DFT results

With DFT (r2SCAN), we obtain for VRh8 in I4/mmm, #139 a DOS within ~0.2 eV of EF of 1.029 states/eV per atom.
Calculations on Sc4PdNi3 in R-3m with DFT (PBEsol) yield an elastic stiffness c33 of 187.0 GPa, an elastic stiffness c44 of 44.78 GPa, a Poisson's ratio (Voigt–Reuss–Hill average) of 0.329, a polycrystalline longitudinal sound velocity of 5.485 km/s, a vt (polycrystal) of 2.768 km/s and a Debye temperature (elastic) of 368.2 K.
With DFT (PBEsol), we obtain for a Pt-on-Co substitution (site 2 of 6) in Co6Pd in P-3m1, #164 (8.33% Pt doping) a lattice constant a of 2.556 Å, a lattice parameter c of 28.55 Å, an average distance from the impurity site to the 12 nearest atoms of 2.656 Å and a relative change in volume per atom of 3.829 %.
With DFT (PBEsol), we obtain for Ru2PtNiAl4 in P4mm, #99 an E_f of -0.76 eV/atom.
With v2-sregTM, we obtain for a (10-10) slab of HfNiAl in P-62m, #189 (11.8 Å thick) a WF of 4.03 eV.
With SG4, we obtain for BaIr2Sn2 in Cmme, #67 a DOS within ~0.4 eV of EF of 0.577 states/eV per atom.
With hybrid DFT (HSE06), we obtain for the (11-20) surface of MgCdSTe in R3m (10.8 Å film) an electron affinity χ of 3.56 eV.
With SevenNet-l3i5 (machine-learned potential), we obtain for ZrNbCN in P4mm, #99 an E_f of -1.04 eV/atom.
Calculations on a Ga-on-Si substitution (6-fold site) in SrAu3Si2 in P-1, #2 (1 of 8 replaced) with r2SCAN+SOC yield a DOS within ~0.4 eV of EF of 0.346 states/eV per atom.
Calculations on BZrN2Cl in I-4m2, #119 with DFT (PBEsol) yield a lowest q = 0 optical phonon frequency ν_opt (minus sign if imaginary) of 166.7 cm^-1.
With HISS, we obtain for a (11-20) slab of Ge2HfTiO6 in R3m, #160 (8.4 Å thick) a theoretical Eg of 2.57 eV.
With hybrid DFT (HSE06), we obtain for a neutral Pd vacancy (site 3 of 5) in ZrPd14Bi in P4/mmm, #123 (32-atom supercell) a DOS within ~0.4 eV of EF of 0.596 states/eV per atom.
Calculations on an Y-on-Ca substitution in Ca2MgCu4Si3 in C222, #21 (1 of 6 replaced) with DFT (r2SCAN) yield a ΔE_sub of -0.88 eV.
Calculations on HfZrCN in P3m1 with hybrid DFT (HSE06) (remark: doubtful: it includes the strain energy of another functional's geometry) yield an E_f of -1.30 eV/atom.
Calculations on GdPt2Ge2 in P4/nmm with hybrid DFT (HSE06) yield a DOS within ~0.2 eV of EF of 0.386 states/eV per atom, a spin polarisation in the vicinity of the Fermi level of 2.56 % and a maximum site-projected spin moment of 7.173 μ_B.
Calculations on TiFe2Al5 in I4/mmm with r2SCAN+rVV10 yield a DOS within ~0.2 eV of EF of 0.483 states/eV per atom, a spin polarisation in the vicinity of the Fermi level of -47.25 % and a maximum site-projected spin moment of 2.475 μ_B.
Calculations on Pb4SSe2Te in Cmmm with DFT (PBEsol) yield a theoretical energy gap between occupied and unoccupied states of 0.087 eV.
Calculations on a P-on-S substitution (site 2 of 2) in Zr3S2Se4 in P3m1, #156 (25% P doping) with DFT (LDA) yield a theoretical energy gap between occupied and unoccupied states of 0.000 eV.
Calculations on a Ta-on-vanadium substitution (site 1 of 4) in TiV8Mo3 in P3m1, #156 (1 of 24 replaced) with DFT (r2SCAN) yield a lattice constant a of 4.983 Å, a lattice parameter c of 8.039 Å, an average distance from the impurity site to the 6 nearest atoms of 2.568 Å and a relative change in volume per atom of 1.092 %.
With HISS, we obtain for a (11-20) slab of ZnMoN2 in P63/mmc, #194 (4.3 Å thick) a theoretical smallest valence-to-conduction band gap at the same k-point of 1.185 eV.
Calculations on PdCu4Zn5 in P4/mmm, #123 with hybrid DFT (HSE06) (remark: doubtful: it includes the strain energy of another functional's geometry) yield an E_f of -0.23 eV/atom.
With DFT (r2SCAN), we obtain for a Si-on-Ge substitution (site 1 of 2) in CdSnGe2O7 in Imma, #74 (1 of 8 replaced) a lattice constant a of 6.669 Å, a unit-cell edge length b of 6.998 Å, a lattice parameter c of 9.870 Å, an average distance from the impurity site to the 6 nearest atoms of 1.810 Å and a relative change in volume per atom of -0.951 %.
Calculations on a (110) slab of Sr2PdAg in Fm-3m, #225 (10.6 Å thick) with hybrid DFT (HSE06) yield a theoretical Eg of 0.00 eV.
With SevenNet-0+D3(BJ) (machine-learned potential), we obtain for W3S4Te2 in Cm, #8 a Voigt–Reuss–Hill shear modulus of 14.58 GPa, a Young's modulus (Voigt–Reuss–Hill average) of 40.12 GPa and a Poisson's ratio (Voigt–Reuss–Hill average) of 0.376.